Simulation summary

1. Ag3 Al2 Sc1 [P63/mmc, hexagonal]: r²SCAN states at the Fermi level 0.36 per eV per atom
2. Bi8 Pd1 Sr4 [Pmm2, orthorhombic]: r2SCAN+rVV10 states at the Fermi level 0.35 per eV per atom
3. MnCu2Al3 [P4/mmm]: r²SCAN states at the Fermi level 0.25 per eV per atom
4. Gd1 Pa1 Rh2 [P21/m, monoclinic]: r²SCAN states at the Fermi level 0.63 per eV per atom
5. Ni1 Pt1 [Pmmm, orthorhombic]: r²SCAN states at the Fermi level 1.09 per eV per atom
6. Al7 Zn2 [P-31m, trigonal]: r²SCAN states at the Fermi level 0.35 per eV per atom
7. MnHfSe4 [P2/m]: r2SCAN+rVV10 states at the Fermi level 0.042 per eV per atom
8. N1 Ni2 Ta4 [Fd-3m, cubic]: r²SCAN states at the Fermi level 0.62 per eV per atom
9. Ag3 Br6 K1 [Cmmm, orthorhombic]: r2SCAN+rVV10 states at the Fermi level 0.31 per eV per atom
10. WCo5Pt6 [Cmmm]: r²SCAN states at the Fermi level 0.52 per eV per atom
11. Y2Cu3InGa4 [P-4m2]: r²SCAN states at the Fermi level 0.32 per eV per atom
12. Si1 Ti2 [P63/mmc, hexagonal]: r²SCAN states at the Fermi level 0.11 per eV per atom
13. Al2 Au1 Y2 [P4/mbm, tetragonal]: r²SCAN states at the Fermi level 0.66 per eV per atom
14. Pd8In2Sn [C2/m]: r²SCAN states at the Fermi level 0.43 per eV per atom
15. Ca1 In1 Pt1 Sn1 [Amm2, orthorhombic]: r²SCAN states at the Fermi level 0.30 per eV per atom
16. La2 Se3 Y1 [Fddd, orthorhombic]: r2SCAN+rVV10 states at the Fermi level 0.56 per eV per atom